Simulation summary

Task: estimate the r2SCAN+U+rVV10 result for Cl₃RbTi (#12).
Answer: formation energy -2.1 eV per atom
In experiments on Cl3RbTi (phase not stated), the formation enthalpy is -2.139 eV/atom.